- rhombohedral Sc6NbO12 (#148), V(Sc)× center, simulation box of 38 atoms: hybrid DFT (HSE06) electronic DOS in a window of about ±0.4 eV centered on the Fermi energy 0.266 states/eV per atom
- VMo8 (I4/mmm): TM calculated band gap 0.00 eV
- RuZn3, (100) thin film, ~7 Å thick, outermost Zn replaced by Li: DFT (PBEsol) mean nearest-neighbour distance 2.524 Å, z_max − z_min of the atomic positions 6.215 Å, nearest-neighbor distance between a substituted site and the rest of the film 2.623 Å
- hexagonal Os2B3(10-10) slab (#194), 10.1 Å slab: DFT (r2SCAN) electronic DOS in a window of about ±0.2 eV centered on the Fermi energy 0.252 states/eV per atom
- rhombohedral La2SeF2Cl2 (#166): r2SCAN+D3(BJ) m_e* 0.94 m_e
- tetragonal Mg2AgAlS4(100) slab (#121), 8.5 Å slab: r2SCAN+rVV10 surface energy 1.08 J/m2
- monoclinic ordered Hf0.5Ti0.5S2(100) slab (#4), 11.6 Å slab: DFT (r2SCAN) EA 5.56 eV
- tetragonal Mg3Ir2Ag(110) slab (#123), 11.2 Å slab: DFT (r2SCAN) surface energy 1.59 J/m2